Computed values

| formula | symmetry | case | theory | result |
|---|---|---|---|---|
| ordered Hf2AuAl0.5In0.5 | P4/mmm | superlattice with 1/1 periodicity | PET-OMat-S (machine-learned potential) | energy of formation -0.34 eV/atom |
| LaCd3 | Fm-3m | - | HSE06 | volume 25.3 Å³/atom |